Simulation summary

Within PBE, SrPbRu2O6 (#121) (+1% (001) biaxial strain) is found to have a (001) out-of-plane strain of -0.881 %.